- Cu2Sb2Th [P-3m1]: r²SCAN volume 24 Å³ per atom
- CaH6LuNa [P-6], (11-20) plane strained biaxially by +0.8%: PBEsol+D3(BJ) (remark: doubtful) hole mass (harmonic mean over directions) 1.281 m_e
- C3Ge2Sn5 [P3m1], sheared by +3.38% between the [1-100] and [11-20] axes: WC (remark: doubtful) density of states within about 0.2 eV of the Fermi level 0.182 states/eV per atom
- CoPd [R-3m], at 10 GPa: r2SCAN+SOC magnetic moment 1.1 μB per atom; vs experimental value: CoPd (Fm-3m) at ambient pressure: saturation moment per atom 1.16 μB (extrapolated to 0 K and infinite field, magnetic induction)
- Pb3Cd2S5 [I4/mmm], +1.5% biaxial strain in the (100) plane, other dimensions held: HSE06 theoretical smallest direct gap 1.294 eV, hole mass (harmonic mean over directions) 0.272 m_e, energy relative to the unstrained cell 4.674 meV/atom, mean in-plane stress, positive in tension 1.973 GPa
- Co5Ga [Cmmm], spin polarization neglected: PBEsol volume 10 Å³ per atom
- AgCdY10 [Pmmm]: r²SCAN density 5.012 g/cm³, mean distance to the nearest neighbour 3.376 Å
- ordered Zr0.75Ti0.25Sb [P-6m2], P-6m2-type order, 0% pairs of dissimilar atoms: mBEEF (remark: doubtful: it includes the strain energy of another functional's geometry) energy relative to the P3m1 order 0.802 meV/atom